Within DFT-r2SCAN, a neutral V_Si center in zinc-blende SiGe (54-atom simulation cell) is found to have an average nearest-neighbor outward relaxation at the defect site of -0.128 Å and a greatest distance moved by any host atom of 0.128 Å.
Within DFT-PBEsol, a neutral V_O center (next to 4 Mg and 2 Zn) in ZnMg3O4 [Pm-3m, no. 221] (32-atom simulation cell) is found to have an average nearest-neighbor outward relaxation at the defect site of -0.032 Å and a greatest distance moved by any host atom of 0.223 Å.
A neutral O vacancy (site 2 of 4) in ZrTi3O8 [P2/m] (48-atom cell) was studied in DFT-r2SCAN, where its average nearest-neighbor outward relaxation at the defect site equals 0.290 Å and its greatest distance moved by any host atom equals 0.303 Å.
A neutral V_O center (4-fold site) in monoclinic hafnium(IV) oxide [P2_1/c, no. 14] (24-atom simulation cell) was studied in DFT-PBEsol, where its average nearest-neighbor outward relaxation at the defect site equals -0.003 Å and its greatest distance moved by any host atom equals 0.047 Å.